compound & system & method & remark & oxygen K-edge absorption threshold shift ΔE relative to the same atom in the absence of the defect [eV] & shift of the intensity-weighted mean energy of the O K-edge absorption vs. the same atom with the defect absent [eV] \\
\hline
amorphous ternary oxide containing indium and gallium in a mole ratio of 1 to 2 & O atom (neighbours Ga at 1.95 Å (which has 5 O), In at 2.10 Å (6 O), In at 2.11 Å (6 O); 3.62 Å from the defect) at an O vacancy (charge 0; the missing O was bonded to 2 In and 1 Ga; nearest metals Ga at 1.6 Å, In at 1.9 Å, In at 2.4 Å, Ga at 3.0 Å and Ga at 3.4 Å) & LAK with a full core hole on r²SCAN geometries & such values missed their lab check; a learned potential made the glass & 0.20 & 0.24 \\
melt-quenched amorphous InGaZnO$_{4}$ (quench rate 270 K/ps) & O atom (neighbours Ga at 1.98 Å (which has 5 O), In at 2.07 Å (4 O), In at 2.08 Å (5 O); 3.18 Å from the defect) at an O vacancy (charge +2; the missing O was bonded to 2 In, 1 Ga and 1 Zn; nearest metals In at 2.3 Å, Zn at 2.5 Å, In at 3.0 Å, Ga at 3.3 Å and Ga at 3.4 Å) & r²SCAN with a full core hole & such values missed their lab check; a learned potential made the glass; includes a lasting rearrangement of the glass & -0.56 & 0.17 \\
amorphous In-Ga-Zn-O (In:Ga:Zn = 1:4:1) & O atom (of a hydroxyl; neighbours Ga at 1.93 Å (which has 5 O), In at 2.30 Å (6 O); H at 0.967 Å; 0.97 Å from the defect) at interstitial H (charge +1; as a hydroxyl; nearest metals Ga at 2.4 Å, In at 2.8 Å, Ga at 2.8 Å, Ga at 3.0 Å and In at 3.1 Å) & r²SCAN with half a core hole & such values missed their lab check; a learned potential made the glass & 2.34 & 1.54 \\
amorphous ternary oxide containing indium and zinc in a mole ratio of 2 to 1 & O atom (neighbours Zn at 1.98 Å (which has 3 O), Zn at 2.09 Å (5 O), In at 2.20 Å (6 O), In at 2.23 Å (5 O); 2.45 Å from the defect) at an O vacancy (charge 0; the missing O was bonded to 3 In and 1 Zn; nearest metals In at 1.7 Å, Zn at 1.8 Å, In at 2.2 Å, In at 3.0 Å and In at 3.3 Å) & r²SCAN with half a core hole & such values missed their lab check; a learned potential made the glass; it may ionize in a larger cell & -0.37 & -0.62 \\
amorphous ternary oxide containing indium and zinc in a mole ratio of 5 to 1 & O atom (neighbours Zn at 2.00 Å (which has 4 O), In at 2.03 Å (5 O), In at 2.23 Å (6 O), In at 2.39 Å (6 O); 2.11 Å from the defect) at an O vacancy (charge +2; the missing O was bonded to 4 In; nearest metals In at 1.8 Å, In at 2.4 Å, In at 2.9 Å, In at 3.0 Å and Zn at 3.2 Å) & r²SCAN with a full core hole & such values missed their lab check; a learned potential made the glass & -0.35 & -0.32 \\
amorphous ternary oxide containing gallium and zinc in a mole ratio of 2 to 1 & O atom (neighbours Ga at 1.81 Å (which has 4 O), Ga at 1.84 Å (5 O), Zn at 2.06 Å (4 O); 3.53 Å from the defect) at an O vacancy (charge 0; the missing O was bonded to 2 Ga and 1 Zn; nearest metals Ga at 1.4 Å, Ga at 1.6 Å, Zn at 2.4 Å, Ga at 3.1 Å and Ga at 3.3 Å) & LAK with a full core hole on r²SCAN geometries & such values missed their lab check; a learned potential made the glass & -0.41 & 0.37 \\
amorphous ternary oxide containing gallium and zinc in a mole ratio of 5 to 1 & O atom (neighbours Ga at 1.80 Å (which has 4 O), Ga at 1.84 Å (3 O); 2.34 Å from the defect) at an O vacancy (charge 0; the missing O was bonded to 3 Ga; nearest metals Ga at 1.2 Å, Ga at 1.7 Å, Ga at 2.6 Å, Ga at 3.1 Å and Ga at 3.1 Å) & LAK with a full core hole on r²SCAN geometries & such values missed their lab check; a learned potential made the glass; includes a lasting rearrangement of the glass & -1.14 & -0.52 \\
amorphous In-Ga-Zn-O (In:Ga:Zn = 1:1:2) & O atom (neighbours Zn at 1.83 Å (which has 3 O), Ga at 1.86 Å (4 O), Ga at 1.91 Å (4 O); 3.4 Å from the defect) at an O vacancy (charge +2; the missing O was bonded to 2 In and 2 Zn; nearest metals Zn at 1.8 Å, In at 2.3 Å, In at 2.3 Å, Zn at 2.8 Å and Ga at 3.3 Å) & LAK with a full core hole on r²SCAN geometries & such values missed their lab check; a learned potential made the glass & -0.03 & 0.60 \\
amorphous In-Ga-Zn oxide (In:Ga:Zn = 5:1:6) & O atom (of a hydroxyl; neighbours In at 2.18 Å (which has 5 O), In at 2.26 Å (6 O), In at 2.26 Å (6 O); H at 1.032 Å; 1.03 Å from the defect) at interstitial H (charge +1; as a hydroxyl; nearest metals In at 2.4 Å, Zn at 2.5 Å, In at 2.6 Å, In at 2.7 Å and In at 3.0 Å) & LAK with a full core hole on r²SCAN geometries & such values missed their lab check; a learned potential made the glass & 1.39 & 1.20 \\